DFT results

r2SCAN+U gives V2W3O14 (space group No. 59) a density of 5.76 g/cm³ and an energy above competing phases of 20 meV/atom.

r2SCAN meta-GGA predicts that Mg13Ti5O12N6 (space group No. 12) has a density of 4.08 g/cm³, an energy above competing phases of 16 meV/atom, a cohesive energy of 5.59 eV/atom and a states at Fermi level of 0.11 per eV per atom.

r2SCAN meta-GGA gives Mg4Ni9Ge6 (space group P6/mmm) a formation energy of -0.3 eV per atom.

r2SCAN meta-GGA gives RbTlO2 (space group No. 166) a formation energy of -1.1 eV per atom.

r2SCAN meta-GGA gives Ca2O (space group No. 136) a magnetic moment of 0.0 μB per atom.

r2SCAN meta-GGA predicts that AlSBr (space group P213) has a bulk modulus of 8 GPa.

r2SCAN meta-GGA gives Cu2SiO3 (space group Cmc21) a magnetic moment of 0.0 μB per atom.

r2SCAN meta-GGA gives VCr3Si (space group No. 160) a magnetic moment of 0.0 μB per atom.

r2SCAN meta-GGA predicts that Zr4CN3 (space group No. 164) has a theoretical band gap of 0.0 eV.

HISS predicts that SnP (space group Pnnm) has a theoretical band gap by HISS of 0.00 eV.

DFT (PBEsol) gives Sr2C3 (211) (space group No. 220) a surface energy of 0.7 J/m².

Boltzmann equation in r2SCAN gives Tl2ZnSiTe4 (space group No. 121) (temperature: 300) a mean width of the phonons, as a share of their frequency, at 300 K by the Boltzmann equation in r2SCAN of 21.10 %.

r2SCAN+rVV10 predicts that Mg2As2Te2S3 (space group No. 164) has a bulk modulus of 44 GPa.

r2SCAN meta-GGA gives TlCrSnS4 (space group No. 6) a depth of absorption at 30.4 nm by TDDFT of 45.1 nm, a depth of absorption at 58.4 nm by TDDFT of 18.4 nm, a reflectance at 30.4 nm by TDDFT of 0.16 % and a reflectance at 58.4 nm by TDDFT of 6.4 %.

r2SCAN meta-GGA predicts that Mg4NbRh5 (space group No. 83) has a formation energy of -0.6 eV per atom.

HSE06 hybrid DFT predicts that B21O24N5 (space group No. 155) has a magnetic moment of 0.0 μB per atom.